Simulation summary

Ga₆PAs₂Sb₃ (P3m1), neutral interstitial hydrogen atom (Hᵢ), 36-atom host supercell, chemical potentials taken from the elemental phases by DFT-HSE06 (remark: doubtful: it includes the strain energy of another functional's geometry) -> ΔEf 1.6 eV
HgN₂ (C2/m) by DFT-PBEsol (remark: doubtful) -> mean atomic volume 26 Å3/atom
Y₇Sc₇TeSe₁₃ (R3) by DFT-r2SCAN -> density of states within about 0.4 eV of the Fermi energy 0.551 states/eV per atom
In3Ga3Al4P6Sb4 (Cm) by PET-OMat-S (machine-learned potential) -> polycrystalline longitudinal sound velocity 4.756 km s⁻¹, shear sound speed (polycrystalline) 2.659 km s⁻¹, Debye temperature from elastic constants 297.5 K
Y₃AgIn₅ (P31m), neutral indium interstitial (Inᵢ), 27-atom host supercell, chemical potentials taken from the elemental phases by DFT-HSE06 (remark: doubtful: it includes the strain energy of another functional's geometry) -> ΔEf 2.8 eV
PdIn (Pm3̄m), iron substitutional on palladium (FePd), 1 out of 16 by DFT-PBEsol -> substitution energy 1.7 eV
Pd3Au2Al (Cmmm), (010) surface, 12.4 Å film by DFT-HSE06 -> density of states within about 0.2 eV of the Fermi energy 0.216 states/eV per atom
Hf₂TiOs (P4/mmm) by DFT (LDA) -> density of states within about 0.4 eV of the Fermi energy 1.157 states/eV per atom
Ru₄Co₃Ir₅ (C2) by r2SCAN+rVV10 (remark: doubtful: it includes the strain energy of another functional's geometry) -> mixing energy relative to RuCo₂ and RuIr₂ in the Immm structure -38.65 meV/atom
Pd2PtCu2 (Pm) by DFT-r2SCAN -> density of states within about 0.4 eV of the Fermi energy 0.797 states/eV per atom
TiTa₂Ru₄Al, (110) slab, thickness: approx. 9 Å by DFT (LDA) -> vacuum work function 4.6 eV
PdNi₂Sn (P4/mmm), cadmium substitutional on palladium (CdPd), 1 out of 8 by DFT-PBEsol -> substitution energy 1.0 eV
RuPd3Si4 (Pm) by revTPSS -> density of states within about 0.4 eV of the Fermi energy 0.284 states/eV per atom
Fe₃Al₂ (010) surface (Fdd2), 6.1 Å slab by DFT-HSE06 -> calculated bandgap 0.0 eV
ZrNbCN (Pmm2), neutral vacancy on the niobium sublattice (VNb) (next to 4 C and 2 N), 32-atom simulation cell by DFT-r2SCAN -> density of states within about 0.4 eV of the Fermi energy 0.292 states/eV per atom
MgHgZn2S4 (R3m) by r2SCAN+SOC (remark: doubtful: it includes the strain energy of another functional's geometry) -> E_f -0.9 eV atom⁻¹
Hf3Ta2Ga3 (P-31m), neutral Ta-on-Ga antisite, 48-atom cell by DFT-r2SCAN -> mean radial displacement of the defect's first coordination shell (positive outward) 0.007 Å, largest host-atom relaxation distance 0.257 Å
Fe6Co2PdPtNi2 (Cm) by PET-OMat-S (machine-learned potential) -> bulk modulus K 152 GPa
Zr₃Ni (100) surface (Cmcm), 8.0 Å slab by DFT-r2SCAN -> avg. NN distance rNN 2.584 Å, vertical distance between the film's topmost and bottommost nuclei 6.396 Å, minimum distance between any two atoms 2.465 Å
VRh2Ga (P4/mmm), neutral Ga vacancy, 32-atom cell, from the pure elements by DFT-r2SCAN -> ΔEf 1.9 eV
HfSiC₂ (010) surface (Pmc2₁), 6.2 Å slab by DFT-PBEsol -> ionization energy 4.2 eV
Ru2Ir3Zn (P4/mmm), (110) surface, 5.7 Å film by HSEsol -> density of states within about 0.2 eV of the Fermi energy 0.827 states/eV per atom
Zr₃CoNi₂Al₃ (101̄0) surface (P6̄2m), 5.9 Å slab by DFT-r2SCAN -> density of states within about 0.2 eV of the Fermi energy 0.836 states/eV per atom
PbFCl-type EuOCl (P4/nmm) by DFT-r2SCAN -> density of states within about 0.4 eV of the Fermi energy 0.590 states/eV per atom, spin polarisation in the vicinity of the Fermi level 99.81 %, maximum local spin moment 6.078 μB